First-principles data

According to r2SCAN ΔSCF on r2SCAN+rVV10 geometries, an N atom (in C4H12N2Sn; bonded to 2 C and Sn) of reacted Sn(NMe2)4 (split into C4H12N2Sn (on Mo) and 2 × C2H6N (on Mo)) on bare Mo(110) (coverage 0.89 per nm²) (remark: not checked against measurements; other products may be lower; the hole is probably overscreened in this small cell; a charge-transfer final state, so the main line may lie higher) has a N 1s binding energy shift with respect to N bound to 2 C and one Sn in gas-phase TDMASn after adding the work function of the adsorbate-free surface of -0.82 eV and a final-state (screening) part of the N 1s shift (relative to N bonded to 2 C and Sn in gaseous Sn(NMe2)4, after adding the adsorbate-free surface's work function) of -2.10 eV. According to r2SCAN ΔSCF on HSE06 geometries, an N atom (bonded to 1 H at 1.01 Å and 3 Si at 1.77 to 2.02 Å; 2.6 Å from the defect's centre; 3.0 Å into the amorphous Si3N4 from the interface) at an N dangling bond (backed by two Si) (charge -1; 1.3 Å into the amorphous Si3N4 from the interface) in a stack of SiO2 on Si3N4 (model 2) (remark: atoms' shifts narrowly missed their lab check; one small model of the interface) has a N 1s core-level shift relative to the same atom in the defect-free structure of -0.33 eV. According to PBEsol ΔSCF on r2SCAN geometries, S on N's site next to a vacancy of N in wurtzite GaN [P63mc] (charge 0, atom: N with 4 Ga at 1.90 to 1.99 Å, 3.4 Å from the defect) (remark: such values missed their lab check) has a N 1s core-level shift (CLS) referenced to the ideal bulk crystal of -0.48 eV. At the PBEsol ΔSCF on r2SCAN+rVV10 geometries level, an N atom (bonded to 2 C and Hf; accepting an H bond from O) of intact adsorbed HfCp(NMe2)3 on non-crystalline HfO<sub>2</sub> carrying 6.7 OH per nm² of surface (surface coverage 0.84 nm⁻²) (remark: not checked against measurements; one small patch, and a learned potential made the glass; at best metastable, as a reacted form is lower; a bond of the surface opens) shows a shift in N 1s core-electron binding energy (CEBE) from N coordinated to 2 C and one Hf in an isolated HfCp(NMe2)3 molecule of -0.16 eV. According to r2SCAN ΔSCF on r2SCAN+rVV10 geometries, an N atom (in C9H17N2Zr; bonded to 2 C and Zr; one of 2 alike) of the adsorbed product of the step O-H* + ZrCp(NMe2)3 → O-Zr(C5H5)(NMe2)2* + HNMe2 on hydroxylated α-Al<sub>2</sub>O<sub>3</sub>(0001) surface with 15.3 bridging OH groups per nm² (surface coverage 0.73 nm⁻²) (remark: not checked against measurements; the product may have lower forms) has a N 1s BE shift vs. N bonded to 2 C and Zr in ZrCp(NMe2)3(g) of -1.72 eV, an initial-state part of the N 1s shift (relative to N bonded to 2 C and Zr in gaseous ZrCp(NMe2)3) of -1.10 eV and a final-state (screening) part of the N 1s shift (relative to N bonded to 2 C and Zr in gaseous ZrCp(NMe2)3) of -0.62 eV. At the HSE06 ΔSCF on r2SCAN+rVV10 geometries level, an N atom (in N2, which has no bond to the surface; bonded to N; one of 2 alike) of reacted N2O (split into N2 (with no bond to the surface) and O (on Si)) on Si(100)-(2×1) slab with one OH at the same end of every dimer in a row and one H at the opposite end (surface coverage 0.85 nm⁻²) (remark: not checked against measurements; other products may be lower; less sure, as electrons probably drifted into a level that the hole pulls down; a charge-transfer final state, so the main line may lie higher) shows a N 1s binding energy minus that of N bonded to N in gaseous N<sub>2</sub>O of -2.39 eV. At the PBEsol ΔSCF on r2SCAN geometries level, N in an interstitial position in m-ZrO<sub>2</sub> (charge +1, atom: N with 2 O at 1.46 to 1.51 Å and 2 Zr at 2.16 to 2.47 Å, part of the defect) (remark: such values missed their lab check) shows a N 1s core-level shift with respect to N_O in the -1 charge state of 5.14 eV. According to r2SCAN ΔSCF on r2SCAN+rVV10 geometries, an N atom (in C2H11AlHfN3; bonded to 2 H, Al and Hf) of the adsorbed product of the step Hf-N-H* + AlMe3 → Hf-N-AlMe2* + CH4 (earlier: HfCl4 binds at N-H and loses Cl as HCl, then NH3 replaces the grafted group's Cl with NH2, releasing HCl (three times)) on (0001) face of beta-Si<sub>3</sub>N<sub>4</sub> bearing 6.0 NH<sub>2</sub> and 6.0 NH species per square nanometre (surface coverage 0.67 nm⁻²) (remark: not checked against measurements; the product may have lower forms) has an E<sub>B</sub>(N 1s) − E<sub>B</sub>(N 1s of N bonded to 3 H in gas-phase NH<sub>3</sub>) of -3.66 eV, a N 1s CLS in the initial-state approximation, relative to N bonded to 3 H in an isolated NH<sub>3</sub> molecule of -1.23 eV and a final-state term of ΔBE(N 1s) vs. gas-phase NH<sub>3</sub> (reference N bonded to 3 H) of -2.43 eV.